First-principles data

DFT (r2SCAN) predicts that Te_As at the perfect screw dislocation in gallium(III) arsenide [No. 216] (Burgers vector 1/2⟨110⟩, line along ⟨110⟩, core structure: glide set, reconstructed with a double period, one defect per 16.0 Å of line) has a nearest-neighbor distance of Te at the dislocation core, charge state +1 of 2.67 Å, a net atomic charge of Te at the dislocation core from Löwdin population analysis, charge state +1 of 0.23 e, a distance of the lowest-energy site from the dislocation core centre, charge state +1 of 3.1 Å and a Voronoi excess volume, before segregation, of its most favourable core site at charge +1 of 5.4 %.